InGaAl4N3P3 in Cm, +3% uniaxial strain along [100], other dimensions held
functional: DFT (r2SCAN)
energy relative to the unstrained cell: 9.168 meV/atom
uniaxial stress, positive in tension: 6.077 GPa